First-principles data

We ran HSE06 on Ba$_3$LaTi$_4$O$_{12}$ in No. 123 and found that its computed energy gap is 0.00 eV.
We ran r2SCAN on MgZr$_2$Au$_2$ in No. 127 and found that its electronic density of states at the Fermi level N(E$_F$) is 0.62 per eV per atom.
We ran r2SCAN+U+rVV10 on K$_3$Tl$_3$NiBr$_8$ in No. 166 and found that its Ni–Br nearest-neighbor distance is 2.62 Å, its K–Br nearest-neighbor distance is 3.20 Å and its Tl–Br nearest-neighbor distance is 3.27 Å.
We ran r2SCAN on YScRuPt in No. 99 and found that its volume-normalised absorption cross-section of a small spherical particle in water over 400–700 nm is 20 μm²/μm³ and its volume-normalised absorption cross-section of a small spherical particle in water over 700–1350 nm is 4.4 μm²/μm³.